Calculated properties

Within PET-OMAD-S+D3(BJ) (machine-learned potential), Bi1 Sb1 Se1 Te2 (space group #10) is found to have an average volume per atom of 29 Å^3/atom.
Within GGA-PBE, a 2D sheet of Ge1 Se1 is found to have an electron affinity of 3.4 eV.
A neutral In vacancy in InGaP2 (space group P3m1) (36-atom cell) was studied in revPBE (remark: doubtful), where its cell spin magnetic moment equals 0.250 μB and its largest single-site spin moment (m_max) equals 0.042 μB.
A Pb substitutional on In (Pb_In) (site 1 of 3) in As6 In7 P1 (space group #146) (1 in 14) was studied in vdW-DF-cx (remark: doubtful: it includes the strain energy of another functional's geometry), where its energy of substitution equals 1.2 eV.
The (110) surface plane of zincblende Si0.5Ge0.5 (space group #216) (9.8 Å film, hydrogen-capped) was studied in r2SCAN meta-GGA, where its IP equals 4.7 eV.
Within GGA-PBEsol, the (11-20) surface plane of C1 Hf1 W1 (space group #156) (7.7 Å film) is found to have a specific surface energy of 3.2 J/m2.
Br1 Mo1 P1 (space group #160) was studied in PET-MAD-S 1.6 (machine-learned potential) (remark: doubtful: it includes the strain energy of another functional's geometry), where its formation energy equals -0.3 eV per atom.
Within HSE06@PBE, the (11-20) surface plane of ordered ZnS0.5Te0.5 (space group #160) (4.0 Å film) is found to have an IP of 6.4 eV.
Se substituting for Cl in K2ClBr (space group R-3m) (25% Se) was studied in DFT-LDA, where its a equals 4.489 Å, its length of lattice vector c equals 21.30 Å, its avg. dopant–NN distance (6 neighbors) equals 3.164 Å and its volume change per atom equals 2.438 %.
Within PW91, La1 P2 Ru2 (space group #139) is found to have an average volume per atom of 18 Å^3/atom.
Within HSE06@PBE, a 2D sheet of ordered Sn0.5Ge0.5Se (space group #26) (4 layers) (remark: doubtful: the step to a band edge, which was taken from another method's bands, may not hold here) is found to have a computed bandgap of 0.5 eV.
Within r2SCAN meta-GGA, the (11-20) surface of CdHgSeTe (space group P3m1) (4.6 Å film) is found to have an IP of 5.7 eV.